First-principles data

(0001) face of alpha-phase Al2O3, hydroxylated to 5.1 terminally bound and 5.1 bridge-bonded OH per nm², N atom (in C6H8N, which has no bond to the surface; bonded to 3 H and C; donating 3 H bonds to O) of reacted aniline (turned into C6H8N (with H from the slab, with no bond to the surface)), adsorbed at a surface density of 0.73 × 10¹⁴ per cm² | r2SCAN+rVV10 (remark: other products may be lower) | shortest N–H bond length 1.04 angstrom | longest N–H bond 1.07 angstrom | r(N-C) 1.45 angstrom | shortest donated H···O hydrogen-bond length 1.63 angstrom | vertical distance above the highest heavy atom of the adsorbate-free surface 0.8 angstrom
a-Si2N2O whose surface holds 1.7 NH2, 3.4 OH and 3.4 NH per nm², surface N atom (bonded to 2 H and 2 Si; donating an H bond to Br, donating an H bond to N; 2.1 Å below the adsorbate-free surface's top heavy atom) beside reacted HBr (split into Br (with no bond to the surface) and H (on N)), adsorbed at a surface density of 0.85 × 10¹⁴ per cm² | r2SCAN+rVV10 (remark: one small patch, and a learned potential made the glass; the surface is metastable, as it has a lower form; other products may be lower) | shortest N–H bond length 1.03 angstrom | longest N–H bond 1.08 angstrom | r(N-Si) 1.79 angstrom | H-bond distance between its own H and the accepting N atom 2.02 angstrom | H-bond distance between its own H and the accepting Br atom 2.08 angstrom
bare Cu(100), N atom (in NH2; bonded to 2 H, and to 2 Cu of the surface) of the adsorbed product of the step NH3 → NH2* + H* (NH3 dissociates at a bond to H), coverage 0.99 per nm² | r2SCAN+rVV10 (remark: the product may have lower forms) | shortest N–H bond length 1.01 angstrom | longest N–H bond 1.02 angstrom | N–Cu bond length to the surface 1.95 angstrom | vertical distance above the highest heavy atom of the adsorbate-free surface 1.6 angstrom